Calculated properties

Task: estimate the r²SCAN result for Cd3Hg2Te5 (space group Imm2, no. 44).
Answer: me* 0.04 m₀

Q: What does HSE06 give for Pb2Sn2HgS5 (space group Cm, no. 8)?
A: The me* is 0.32 m₀.

Task: estimate the HSE06 result for Cs2CoSeSF (space group Cm, no. 8) (under uniaxial strain of -1% in the [11-20] direction) (remark: doubtful).
Answer: me* 0.75 m₀

Task: estimate the PBEsol result for GaAl5P4Sb2 (space group Cm, no. 8) (remark: doubtful).
Answer: me* 0.34 m₀

Q: What does LDA give for GeH2Br2 (space group C2/m, no. 12) (in the unit cell of GeH2Cl2) (remark: doubtful: it relaxed to a cell whose proportions differ from the given one's by over 8%)?
A: The me* is 0.34 m₀.

Q: What does HLE16 give for N (space group C2/m) (at 1.5 GPa)?
A: The me* is 2.44 m₀.

Task: estimate the GLLB-SC result for KMg4PAs2 (space group P4/mmm) (at 4 GPa).
Answer: me* 0.34 m₀

Q: What does LAK give for BaGa2Al2O7 (space group R32, no. 155)?
A: The me* is 0.47 m₀.